Computed values

Q: What does transition-state theory on optB88-vdW//r2SCAN+rVV10 give for the reaction O-H* + BuCCH → O-(BuCCH·H)* (BuCCH = 1-hexyne) on OH-terminated amorphous SiO₂ (4.1 OH nm⁻²) (1.45 nm² cell, gas at 10 Pa) (remark: r2SCAN+rVV10 missed its lab check on sticking probabilities; one patch of a glass that a learned potential made; the slab has a lower form)?
A: The Arrhenius activation energy of the reaction from the adsorbed state (250 °C) is 1.30 eV, the log10 of the rate constant of the reaction from the adsorbed state in s⁻¹ (250 °C) is -1.0, the log10 of the reverse rate constant in s⁻¹ (250 °C) is -5.8 and the log10 of the reaction probability per collision (250 °C) is -8.3.

Task: estimate the transition-state theory on HSE06-D3(BJ)//r2SCAN+rVV10 result for the reaction N-H* + MoCl5 → N-MoCl4* + HCl at a full inhibitor layer of hexafluoroacetylacetone (enol) (bound by Hhfac + NH2* → C5HO2F6* + NH3; 1.7 per nm²), less one molecule per cell, on amorphous Si₃N₄ with surface densities of 4.3 NH₂ and 4.3 NH per nm² (1.16 nm² cell, gas at 10 Pa) (remark: not checked against measurements; its edge-sharing tetrahedra may be unusually reactive; one patch of a glass that a learned potential made; the slab has a lower form; with estimated vibrations).
Answer: Arrhenius activation energy of the reaction from the adsorbed state (400 °C) 1.25 eV, log10 of the rate constant of the reaction from the adsorbed state in s⁻¹ (400 °C) 3.8, log10 of the reverse rate constant in s⁻¹ (400 °C) 9.3 and log10 of the reaction probability per collision (400 °C) -3.2